DFT results

r2SCAN on HSE06 geometries run on ZnO (zinc monoxide), substitutional indium impurity at the zinc site next to a substitutional nitrogen impurity at the oxygen site, charge +1, spin 1/2, about C1 symmetry, nucleus: Zn with 3 O at 1.93 to 1.96 Å and 1 N at 2.12 Å, 2.12 Å from the atom with the most spin (remark: the isotropic part lacks core polarization) finished: a_iso(⁶⁷Zn) = -34.2 MHz, axial hyperfine parameter b(⁶⁷Zn) (where A∥ = a + 2b) = 9.73 MHz
DD-PBE0 on HSE06 geometries run on InGaZnO4 (indium gallium zinc oxide) (space group No. 10), substitutional tungsten impurity at the indium site next to fluorine in an interstitial position, Ga and Zn ordered in rows, charge +1, spin 1/2, on the In site with 6 O at a mean 2.19 Å, about Cs symmetry, nucleus: Zn with 4 O at 1.96 to 2.05 Å, 3.52 Å from the atom with the most spin, mean of 2 alike (remark: sensitive to the k-mesh; the isotropic part lacks core polarization) finished: a_iso(⁶⁷Zn) = 1.81 MHz, axial hyperfine parameter b(⁶⁷Zn) (where A∥ = a + 2b) = 0.14 MHz